First-principles data

* LiSr2CuSb2 (space group P-6m2): r²SCAN+rVV10 electron DOS mass 1.242 mₑ, smallest principal value of the conduction-band effective mass tensor 0.25 mₑ, electron effective mass in the heaviest direction 1.574 mₑ, CB to CB+1 separation ΔE at the CBM k-point 0.36 eV, density of states effective mass of holes mdh 0.426 mₑ, hole effective mass in the lightest direction 0.172 mₑ
* LiCH3S (space group #11): r²SCAN+D4 electron DOS mass 0.60 mₑ, smallest splitting between the lowest and next conduction bands near the conduction band minimum 1.43 eV, smallest principal value of the conduction-band effective mass tensor 0.55 mₑ, electron effective mass in the heaviest direction 0.69 mₑ, CB to CB+1 separation ΔE at the CBM k-point 1.57 eV, density of states effective mass of holes mdh 2.41 mₑ
* ICl3 (space group P-1): r²SCAN+rVV10 electron DOS mass 2.88 mₑ, smallest principal value of the conduction-band effective mass tensor 0.46 mₑ, electron effective mass in the heaviest direction 9.22 mₑ, CB to CB+1 separation ΔE at the CBM k-point 0.58 eV, density of states effective mass of holes mdh 2.25 mₑ, hole effective mass in the lightest direction 1.11 mₑ
* Ra3SnSeS3 (space group R3m): r²SCAN+rVV10 electron DOS mass 0.87 mₑ, smallest principal value of the conduction-band effective mass tensor 0.51 mₑ, electron effective mass in the heaviest direction 0.74 mₑ, CB to CB+1 separation ΔE at the CBM k-point 0.46 eV, density of states effective mass of holes mdh 0.54 mₑ, hole effective mass in the lightest direction 0.49 mₑ
* B1 barium monosulfide: r2SCAN meta-GGA electron DOS mass 1.09 mₑ, smallest principal value of the conduction-band effective mass tensor 0.45 mₑ, electron effective mass in the heaviest direction 0.45 mₑ, CB to CB+1 separation ΔE at the CBM k-point 3.97 eV, density of states effective mass of holes mdh 3.04 mₑ, hole effective mass in the lightest direction 0.91 mₑ
* AgGaTeSe (space group Pna21): r²SCAN+rVV10 electron DOS mass 0.09 mₑ, smallest principal value of the conduction-band effective mass tensor 0.09 mₑ, electron effective mass in the heaviest direction 0.11 mₑ, CB to CB+1 separation ΔE at the CBM k-point 0.95 eV, density of states effective mass of holes mdh 1.21 mₑ, hole effective mass in the lightest direction 0.45 mₑ
* thallium bismuth disulfide (TlBiS2) (space group #166): r²SCAN+rVV10 electron DOS mass 0.24 mₑ, smallest principal value of the conduction-band effective mass tensor 0.19 mₑ, electron effective mass in the heaviest direction 0.25 mₑ, CB to CB+1 separation ΔE at the CBM k-point 1.51 eV, density of states effective mass of holes mdh 0.23 mₑ, hole effective mass in the lightest direction 0.22 mₑ
* O3SnTi (space group #162): r²SCAN+rVV10 electron DOS mass 6.91 mₑ, smallest principal value of the conduction-band effective mass tensor 2.76 mₑ, electron effective mass in the heaviest direction 2.83 mₑ, CB to CB+1 separation ΔE at the CBM k-point 0.18 eV, density of states effective mass of holes mdh 0.89 mₑ, hole effective mass in the lightest direction 0.44 mₑ